Calculated properties

compound & space group & case & theory & result \\
\hline
Pd3AgTe & #11 & - & DFT (PBEsol) & density of states within about 0.2 eV of the Fermi energy 0.392 states/eV per atom; G_VRH 26.68 GPa; E_VRH 75.15 GPa; νH 0.408; polycrystalline longitudinal elastic wave velocity vl 3.925 km s⁻¹; transverse elastic wave velocity in the polycrystal 1.547 km s⁻¹ \\
PdAu4Al & #38 & (010) surface, 8.0 Å thin film & vdW-DF-cx & density of states within about 0.2 eV of the Fermi energy 0.423 states/eV per atom \\